Calculated properties

Within ωB97X-D3(BJ), the reactant complex of the gas-phase ligand exchange HfH2Cl2 + AlH3 → HfH3Cl + AlH2Cl (singlet) is found to have a separation of the aluminum and chlorine atoms between which the reaction forms a bond of 4.26 Å and a Mayer bond index of the Al-Cl bond that the reaction creates of 0.00.